Computed values

compound & symmetry & system & functional & result \\
\hline
Mg3InGaO6 & R3m & at 300 K & r²SCAN & median heat-carrier speed in the most thermally conductive direction 2.7 km s⁻¹; median heat-carrier lifetime in the most thermally conductive direction 12 ps \\
Ba2MgP2 & Cmc21 & at 300 K & r2SCAN+rVV10 & median group velocity of heat-carrying phonons along the direction of lowest thermal conductivity 1.8 km s⁻¹; median lifetime of heat-carrying phonons along the direction of lowest thermal conductivity 21 ps \\
VSe5 & Cmcm & at 300 K & r2SCAN+rVV10 & median heat-carrier speed in the most thermally conductive direction 1.8 km s⁻¹; median heat-carrier lifetime in the most thermally conductive direction 9.9 ps \\
Tl2Te3O7 & P-1 & at 300 K & r²SCAN & median heat-carrier speed in the most thermally conductive direction 0.83 km s⁻¹; median heat-carrier lifetime in the most thermally conductive direction 1.1 ps \\